Simulation summary

r2SCAN+rVV10 predicts that trigonal KTlTeCl6 (P-31c) has a tellurium electric field gradient (Vzz) of 0.52 ×10²¹ V/m², a quadrupole asymmetry parameter for tellurium of 0.00, a chlorine electric field gradient (Vzz) of 17.3 ×10²¹ V/m², a quadrupole asymmetry parameter for chlorine of 0.15, a magnitude of CQ(Cl) of 34.1 MHz and a highest nuclear quadrupole resonance frequency of chlorine of 17.1 MHz. r2SCAN shifted to the HSE06 gap with spin–orbit coupling gives tetragonal MgTiPd2Bi2 (I-42d) a zero-frequency electronic refractive index of 5.82, a high-frequency dielectric constant ε∞ of 33.9, a refractive index at a wavelength of 589 nm of 4.04, a Δn (long-wavelength limit) of 0.207, a refractive-index anisotropy at 589 nm of 0.011 and a photon energy at which the direct absorption coefficient reaches 1 μm⁻¹ of 0.31 eV. r2SCAN+rVV10 predicts that monoclinic TlCuSbSe3 (P21/m) has a mean Bader charge on thallium atoms of 0.57 e, a mean Bader charge on copper atoms of 0.39 e, a mean Bader charge on antimony atoms of 1.08 e and a mean Bader charge on selenium atoms of -0.68 e. r2SCAN+rVV10 predicts that hexagonal SrAuBi (P63/mmc) has an Im ε_inter at ħω = 0.5 eV of 7.6, an Im ε_inter at ħω = 0.75 eV of 9.6, an Im ε_inter at ħω = 1 eV of 10, an Im ε_inter at ħω = 1.25 eV of 8.8, an Im ε_inter at ħω = 1.5 eV of 8.1 and an Im ε_inter at ħω = 2 eV of 28.